First-principles data

Pm-3n W(110) on P4/mmm NbIr(101) by r2SCAN+rVV10 → work of separation W_sep 4.99 J m-2, minimum atom–atom distance between film and substrate 2.58 Å, contact potential 0.54 eV